Calculations on ferroelectric orthorhombic (Pca2_1) Hf0.5Zr0.5O2(001) sandwiched between short-circuited Si-terminated CoSi2(001) electrodes (8 cation planes thick, ordered alloy, fluorite-type CoSi2 strained to fit the film, abrupt single-domain model, polarization counted from cubic fluorite, with 1/2 O removed for each outermost cation at its top interface, polarized toward the top interface) with LDA on r2SCAN+rVV10 geometries (remark: not checked against measurements; the electrode is strained by up to 5.1%) yield a shift of the top interface's electron barrier from the stoichiometric interface's of -0.16 eV.
With r2SCAN+rVV10, we obtain for a wurtzite-phase Al0.67Sc0.33N(0001) layer between two molybdenum (110) contacts held at the same potential (8 cation planes thick, ordered alloy with zigzag chains of the rarer cation, bcc Mo strained to fit the film, abrupt single-domain model, with Hf in place of all the outermost cations at its top interface, polarized toward the top interface) (remark: not checked against measurements) a shift of the top interface's electron barrier from the stoichiometric interface's of -0.39 eV.
Calculations on a shorted capacitor of wurtzite AlN (0001) between Pt(111) electrodes (8 cation planes thick, fcc Pt strained to fit the film, abrupt single-domain model, with 1/3 H added for each outermost cation at its top interface, polarized away from the top interface) with TASK on r2SCAN+rVV10 geometries (remark: not checked against measurements; an electrode reconstructed; an electrode reconstructed in the reference capacitor) yield a shift of the top interface's electron barrier from the stoichiometric interface's of -0.15 eV.
Calculations on an orthorhombic (Pca2_1) Hf0.5Zr0.5O2(001) ferroelectric capacitor with O-terminated RuO2(100) electrodes at zero bias (8 cation planes thick, ordered alloy, rutile RuO2 strained to fit the film, abrupt single-domain model, polarization counted from cubic fluorite, with 1 O removed for each outermost cation at its top interface, polarized toward the top interface) with PBEsol on r2SCAN+rVV10 geometries (remark: not checked against measurements; an electrode reconstructed; sensitive to spin in the reference capacitor; the reference film became distorted at an interface) yield a shift of the top interface's electron barrier from the stoichiometric interface's of 0.26 eV.